Calculated properties

According to PET-OMAD-S (machine-learned potential), Bi$_2$ZrCa in R$\bar{3}$m has an elastic stiffness constant C$_{44}$ of 42.72 GPa, a VRH Poisson's ratio of 0.298, a v$_L$ (polycrystal) of 3.344 km/s, a polycrystalline transverse sound velocity of 1.794 km/s and a θ$_D$ from the mean sound velocity of 194.3 K.

At the EAM (force field) level, Ni2Cu5 in R-3m shows an elastic stiffness constant C$_{44}$ of 48.91 GPa.

According to LDA, Bi4Te3Se3 in R-3m has an elastic stiffness constant C$_{44}$ of 37.60 GPa and a VRH Poisson's ratio of 0.265.

According to PET-OMat-S+D3(BJ) (machine-learned potential), ordered GaTe$_{0.25}$Se$_{0.375}$S$_{0.375}$ in P3m1 has an elastic stiffness constant C$_{44}$ of 9.18 GPa and a maximum phonon frequency at Γ (simulation cell) of 311.3 cm-1.

At the MACE-MPA-0 (machine-learned potential) level, Sc$_7$YN$_8$ in R$\bar{3}$m shows an elastic stiffness constant C$_{44}$ of 149.6 GPa and a VRH Poisson's ratio of 0.170.

According to MACE-MPA-0 (machine-learned potential), Zr$_4$HfCN$_4$ in R3m has an elastic stiffness constant C$_{44}$ of 165.4 GPa.

At the PBE level, AlInO$_3$ in R3c shows an elastic stiffness constant C$_{44}$ of 84.01 GPa, a maximum phonon frequency at Γ (simulation cell) of 656.1 cm-1, a VRH Poisson's ratio of 0.263, a v$_L$ (polycrystal) of 7.005 km/s, a polycrystalline transverse sound velocity of 3.974 km/s and a θ$_D$ from the mean sound velocity of 599.8 K.

At the PET-OMat-S (machine-learned potential) level, NiCo$_2$Mo$_2$Si$_4$ in P3m1 shows an elastic stiffness constant C$_{44}$ of 35.76 GPa.